{"formula": "TaIr5Al4", "sg": "P4/mmm", "xc": "GGA-PBEsol", "density [g/cm³]": 15.06, "mean distance to the nearest neighbour [Å]": 2.590, "lattice constant a [Å]": 2.931, "lattice constant c [Å]": 16.05, "mean distance from the Ta site to its 12 nearest neighbours [Å]": 2.848}